According to r2SCAN meta-GGA, the (10-11) Bi3Th4PaO15 surface in R3m has a surface energy of 0.72 J/m2. At the r2SCAN meta-GGA level, the (21-31) Zr6MnRu3Al2O2 surface in R-3m shows a surface energy of 2.04 J/m2. According to r2SCAN meta-GGA, the (101) Co3Ga4 surface in P4/mmm has a surface energy of 1.72 J/m2. According to DFT (PBEsol), the (10-12) TiAs surface in P63/mmc has a surface energy of 1.50 J/m2. According to r2SCAN meta-GGA, the (001) surface of Ir3Te in P4/nmm has a surface energy of 0.06 J/m2. According to r2SCAN meta-GGA, the (010) surface of FeNi2Ge3 in Pnma has a surface energy of 1.55 J/m2. According to r²SCAN+U+rVV10, the (011) CuZnVO4 surface in I212121 has a surface energy of 0.79 J/m2. At the r2SCAN meta-GGA level, the (001) surface of MgAlH5 in P21/c shows a surface energy of 0.44 J/m2.